First-principles data

We ran r2SCAN + spin-orbit coupling on VMn6Ge (P4/mmm) and found that its vanadium orbital moment m_orb for S ∥ c is -0.023 μ_B and its V orbital moment for magnetization along the a axis is -0.023 μ_B.

We ran r²SCAN on CmHSe (P-6m2, no. 187) and found that its m*_DOS (electrons) is 0.47 m_0, its effective DOS N_c (T = 300 K) is 8.1e+18 per cm³, its spacing of the two lowest conduction bands in the spin channel of the CBM is 0.44 eV, its m_h is 0.40 m_0, its hole density-of-states effective mass is 0.51 m_0 and its valence band effective density of states N_v at 300 K is 9.1e+18 per cm³.

When Sr2Pd2Cu (Immm) is calculated with r²SCAN, the enthalpy of formation is -0.48 eV/atom.

When PtMn3 (P6_3/mmc, no. 194) is calculated with r²SCAN, the ε_2^inter(3 eV) is 17 and the ε_2^inter(5 eV) is 8.7.